DFT results

r2SCAN+rVV10 predicts that Pb4Ge3Si3 in Imm2 has a calculated band gap of 0.0 eV.
rev-vdW-DF2 predicts that AlMoNb$_2$C$_2$ in P6$_3$mc has a density of states within about 0.4 eV of the Fermi level of 0.411 states/eV per atom.
r2SCAN+D3(BJ) gives Au$_2$TlSb in Pm (remark: doubtful) a mean Fermi velocity of 9.450 10⁵ m/s.
r²SCAN gives Ba2GaVO6 in Fm-3m a formation energy of -2.7 eV per atom.
BEEF-vdW predicts that SnPb$_2$Se$_2$Te in P3m1 has a calculated band gap of 0.5 eV.
HSE06+D3(BJ) predicts that Al$_2$IClBr$_4$ in P1 has a formation energy of -1.4 eV per atom.
SevenNet-l3i5 (machine-learned potential) predicts that MoW$_4$Ta in P$\bar{1}$ has a highest zone-centre vibration of the computed cell of 203.8 cm⁻¹.
r²SCAN gives Mo$_6$BGe$_2$ in P$\bar{3}$1m (remark: doubtful: the cell and its end members may not have kept one structure) an energy of mixing from Mo2Ge and Mo2B in the P-31m structure of 7.674 meV/atom.
GW (G0W0@PBE) gives rock-salt CsF (uniaxially strained by +1.6% along [001]) a calculated smallest direct gap of 8.546 eV.
optPBE-vdW predicts that AuCsH$_3$ in I4/mmm (remark: doubtful) has an electron effective mass of 0.42 electron masses.
MACE-MPA-0+D3(BJ) (machine-learned potential) predicts that Pb$_3$Mg$_2$BaS$_6$ in C2/m has a volume of 24 Å³ per atom.
GGA-PBEsol gives Tl$_2$MgCaCl$_6$ in R$\bar{3}$ (remark: without LO-TO splitting) a highest zone-center phonon of 274 cm⁻¹.